Crystal; Theory; Result
HfN/HfO₂/SiO₂ (t_HfO₂ = 2.2 nm, t_SiO₂ = 0.7 nm, 1 C + 2 N in the O plane); DFT (PBEsol); work of separation (WoS) 8.50 J/m²
Si: silicon with 2 P added and 3 Si removed, structure d3fcc7; PBEsol; ΔE vs. initial structure -0.62 eV